Calculated properties

At the B3LYP-D4/C-PCM with no outer waters level, aqueous [NbO(C2H3O2)(C2H4O2)(OH)2(H2O)] (distorted octahedral, singlet, ligand bound by 2 carboxyl O, protonated at carboxyl O; ligand, in any protonation state: acetate) shows a shortest bond length from Nb to the ligand's carboxyl O of 2.109 Å, a longest bond length from Nb to the ligand's carboxyl O of 2.359 Å, a bond length from Nb to oxo of 1.726 Å, a shortest bond length from Nb to hydroxide of 1.934 Å, a longest bond length from Nb to hydroxide of 1.944 Å and a bond length from Nb to water of 2.272 Å.